compound & system & theory & remark & result \\
\hline
SiO2(101) (α-cristobalite, single SiOH: 4.9 nm⁻²) & Si atom (in H5N2Si; bonded to 2 H and N, and to O of the surface) of the adsorbed product of the step O-SiH3* + N2H4 → O-SiH2(NHNH2)* + H2 (earlier: SiH3(NiPr2) binds at O-H and loses NiPr2 as HNiPr2), coverage 0.61 per nm² & HSE06 ΔSCF on r2SCAN+rVV10 geometries & not checked against measurements; the product may have lower forms & Si 2p3/2 photoelectron binding-energy shift ΔEb, taking Si bonded to 3 H and N in gaseous SiH3(NiPr2) as zero 1.02 eV \\
hydroxylated (0001) surface of α-Al2O3 with a bridging OH density of 15.3 nm⁻² & Si atom (in Cl2Si; bonded to 2 Cl, and to 3 O of the surface) of the adsorbed product of the step O-H* + O-SiCl3* → (O)2SiCl2* + HCl (earlier: SiCl4 binds at O-H and loses Cl as HCl), coverage 0.73 per nm² & HSE06 ΔSCF on r2SCAN+rVV10 geometries & not checked against measurements; the product may have lower forms & ΔEB(Si 2p3/2) relative to Si bound to 4 Cl in SiCl4(g) -3.26 eV \\